First-principles data

the reactant complex of the gas-phase protolysis MoO2F2 + N2H4 → MoO2(NH2NH)F + HF (singlet) was studied in ωB97X-D3(BJ), where its scissile Mo–F bond distance equals 1.89 Å, its Mayer bond order of the Mo–F bond broken in the reaction equals 0.74, its scissile H–N bond distance equals 1.02 Å, its Mayer bond order of the H–N bond broken in the reaction equals 0.95, its Mo–N distance (bond formed in the reaction) equals 2.25 Å and its Mo-N Mayer bond order (bond formed by the reaction) equals 0.53.
Within ωB97M-V//PBE0-D3(BJ), the gas-phase reaction SiF2(CH3)2 → SiF2CH2 + CH4 (remark: not checked against measurements) is found to have a ΔH_298K of reaction of 284.0 kJ mol⁻¹.
an adsorbate layer of C2H5 on Al3Ta(110) with Al termination (surface cell area 1.4 nm²) was studied in rev-vdW-DF2, where its surface work function at 6.5 adsorbates/nm² equals 4.34 eV and its surface work function at 7.2 adsorbates/nm² equals 4.33 eV.
Within HSE06 ΔSCF on r2SCAN geometries, an In atom (neighbours O at 2.02, 2.07, 2.10 and 2.10 Å; nearest metal Ga at 3.13 Å; 2.7 Å from the defect) at an O vacancy (charge +2; the missing O was bonded to 3 In; nearest metals In at 2.6 Å, In at 2.6 Å, In at 2.7 Å, In at 3.1 Å and In at 3.5 Å) in amorphous 3:1:1 indium-gallium-zinc oxide (remark: not checked against measurements; a learned potential made the glass; without the cell's charged background, about 0.2 eV higher per unit of positive charge) is found to have a core-electron binding energy shift ΔCEBE of In 3d from the In mean in the defect-free film of 0.79 eV.
Within r2SCAN-D4/SMD//B3LYP-D4, HF2⁻-induced Si–C bond scission in SiF3–CH3 (low-k OSG cluster model) in aqueous solution (2 extra explicit H2O, [etchant] = 1 M, associative pathway) (remark: this method missed its lab check; the change with temperature is unreliable) is found to have a decadic logarithm of the Eyring–Polanyi rate per bond in s⁻¹ at 80 °C with etchant at 1 mol dm⁻³ of -3.7.
La on Hf's site in monoclinic HfO2 (space group P21/c) (charge +2, spin 3/2, about C1 symmetry, nucleus: O with 3 Hf at 2.09 to 2.24 Å and 1 O at 2.31 Å, 5.25 Å from the atom with the most spin) was studied in HSE06 (remark: a lower, rearranged state exists), where its PAW-sphere p spin population of the atom equals 0.352 electrons.
an isolated pair of neutral Ag and Ta atoms (lowest electronic state found, relative to the separate atoms) was studied in scalar-relativistic LDA (remark: not checked against measurements; lacks spin-orbit coupling, which matters here), where its interaction potential at an internuclear distance of 1.1 Å equals 148.7 eV, its interaction potential at an internuclear distance of 1.2 Å equals 93.27 eV, its interaction potential at an internuclear distance of 1.3 Å equals 58.52 eV, its interaction potential at an internuclear distance of 1.4 Å equals 36.59 eV, its interaction potential at an internuclear distance of 1.5 Å equals 22.65 eV and its interaction potential at an internuclear distance of 1.6 Å equals 13.72 eV.
the reaction TaI* → Ta* + I* on TaSi2(10-12) was studied in non-spin-polarized r2SCAN+rVV10//rev-vdW-DF2 in VASP (remark: the same calculation in rev-vdW-DF2 missed its lab check; these minima needn't be the lowest), where its Ea (forward, from the last local minimum before the TS) equals 0.944 eV and its reverse barrier from the local minimum just after the transition state equals 0.066 eV.
Within harmonic transition-state theory on optB88-vdW//rev-vdW-DF2, the ring-opening step cyclo[C(CH3)(O)CHCHCHCH]* -> CH3C(O)CHCHCHCH* on the Rh(111) surface (remark: the same calculation in rev-vdW-DF2 missed its lab check on barriers) is found to have a log₁₀ of the forward rate constant kf (s⁻¹) at 200 °C of 6.6, a log₁₀ of the forward rate constant kf (s⁻¹) at 300 °C of 7.8, a log₁₀ of the forward rate constant kf (s⁻¹) at 400 °C of 8.7 and a log10 of the reverse rate constant in s⁻¹ at 300 °C of 3.9.
Within PBE0-D3(BJ)/SMD//B3LYP-D4, the aqueous cleavage of the Y-O bond of Y(OH)2(H2O)-OSi(OH)3 (a cluster model of a silicate of Y) by water (3 further explicit waters, in pure water, hydrolysis) (remark: this method missed its lab check; the metal has fewer neighbors than in many solids, so may react far more easily than its film; the metal may hold too few waters; ωB97M-V's barriers on metals are below measured ones; forms with a further bridge, which can be much lower, were left out) is found to have a largest free energy barrier at 25 °C measured from the reactants or any preceding minimum of 38.1 kJ mol⁻¹ and a lg(k/s⁻¹) per bond from Eyring theory in pure H2O at 25 °C of 6.1.
A C atom (in CO2; bonded to 2 O, and to N of the surface) of reacted CO2 (turned into CH2NO2 (with NH2 from the slab, on Si)) on amorphous Si3N4 bearing 4.3 NH2 groups and 4.3 NH groups per square nanometer (adsorbed at an areal density of 0.86/nm²) was studied in r2SCAN ΔSCF on r2SCAN+rVV10 geometries (remark: not checked against measurements; one small patch, and a learned potential made the glass; the surface is metastable, as it has a lower form; other products may be lower), where its initial-state component of the C 1s binding energy shift with respect to C coordinated by 2 O atoms in gaseous CO2 equals -0.92 eV.
Within ωB97X-D3(BJ), the gas-phase reaction of Pt(CH2CHCH2)2 with HI giving the oxidative-addition product PtH(CH2CHCH2)2I is found to have a net charge on the Pt atom in reactant 1 by Hirshfeld partitioning of 0.27 e, a d(I–H) of the reacting bond in the second reactant of 1.61 Å, an I–H Mayer bond order in the second reactant (reacting bond) of 0.99 and a Hirshfeld charge at the I center of the second reactant of -0.06 e.
As measured, Mo3Si (Pm-3n) has a formation enthalpy of -27.82 kcal/mol (298 K). Within RPA@PBEsol//rev-vdW-DF2, A15 Mo3Si (space group Pm-3n, No. 223) (remark: not checked against measurements) is found to have an E_form of -0.30 eV/atom.
the gas-phase reaction AsH2(NHtBu) → AsH2 + NHtBu was studied in r2SCAN-D4//PBE0-D3(BJ) (remark: not checked against measurements), where its ΔH_diss(298 K) of the bond equals 225.6 kJ mol⁻¹.
Within r2SCAN, an In atom (neighbours O at 2.14, 2.16, 2.18, 2.20 and 2.25 Å; nearest metal Ga at 2.96 Å; 2.13 Å from the defect) with the most spin in its sphere at an O vacancy (charge +1; the missing O was bonded to 1 In and 2 Ga; nearest metals Ga at 2.1 Å, In at 2.1 Å, Ga at 2.6 Å, Ga at 2.9 Å and Ga at 3.4 Å) in amorphous InGaO_x (In/Ga = 1/5) (remark: a learned potential made the glass; it may ionize in a larger cell; this form is never the stable one in HSE06) is found to have a spin-up minus spin-down s-electron count in the atomic PAW sphere of 0.090 electrons, an atomic p spin population (PAW sphere) of 0.037 electrons and a d-orbital spin population in the atom's PAW sphere of 0.004 electrons.
Within rev-vdW-DF2, the reaction AlCl3* → AlCl2* + Cl* on W(110) (remark: this method puts whole depositions too far uphill; a pose with a barely broken bond is lower) is found to have an energy of reaction with all species adsorbed separately of -0.33 eV.